(101) surface of α-cristobalite SiO2 with 4.9 Q³ silanols/nm², band of the rock of CH3 bonded to Si (mixed with the symmetric Si-C stretch of CH3 bonded to Si; Si-O stretch of O bonded to C and Si; the 2nd highest in wavenumber of 3 such; 2 modes per cell) at the reacting site after the step O-H* + SiMe3(OMe) → O-SiMe2(OMe)* + CH4, slab model with a cell area of 1.6 nm² by GGA-PBEsol (remark: not checked against measurements; the product may have lower forms; rough, from few k-points) → IR band intensity per simulation cell (sum over both field directions parallel to the surface) 75 km/mol